Simulation summary

formula & space group & method & result \\
\hline
Ti6GaSb & Amm2 & r²SCAN & shortest Ti–Ti bond length 2.69 Å; minimum titanium–gallium bond distance d$_{min}$ 2.77 Å; minimum titanium–antimony bond distance d$_{min}$ 2.80 Å \\
Yb$_2$Cu$_3$(TeO$_3$)$_4$Cl$_4$ & P$\bar{1}$ & r2SCAN+rVV10 shifted to the HSE06 gap & long-wavelength limit of the optical refractive index n$_∞$ 2.01; ε$_∞$ 4.04; real part of the complex refractive index at 589 nm 2.07; zero-frequency electronic birefringence Δn(0) 0.192; birefringence at a wavelength of 589 nm 0.231; V-number 20 \\
Rb$_2$TiBr$_5$ & Pmmm & r2SCAN+U+rVV10 & minimum titanium–bromine bond distance d$_{min}$ 2.57 Å; minimum rubidium–bromine bond distance d$_{min}$ 3.68 Å \\
Ni$_9$CuSi$_2$ & P4/mmm & r²SCAN & net magnetic moment μ 0.2 μ_B/atom \\